DFT results

r2SCAN+U gives the cesium cadmium iron oxide Cs2CdFeO4 (space group I-4, No. 82) a largest local moment of 3.14 μ_B, a Js of 0.00 T and a FM stabilisation energy against the most favourable competing order of -2 meV per magnetic atom.
r2SCAN+U predicts that the cobalt manganese fluoride Co2Mn3F10 (space group C2, No. 5) has a largest local moment of 4.27 μ_B, a Js of 0.06 T and a FM stabilisation energy against the most favourable competing order of -23 meV per magnetic atom.
PBE gives the zirconium chromium rhodium carbide ZrCrRh6C (space group F-43m, No. 216) a largest local moment of 2.85 μ_B, a Js of 0.21 T, an absolute spin polarisation at the Fermi level of 25 % and a FM stabilisation energy against the most favourable competing order of 193 meV per magnetic atom.
r2SCAN gives the titanium vanadium hydride TiV2H (space group P4/nmm, No. 129) a largest local moment of 1.20 μ_B, a Js of 0.00 T, an absolute spin polarisation at the Fermi level of 0.0 % and a FM stabilisation energy against the most favourable competing order of -36 meV per magnetic atom.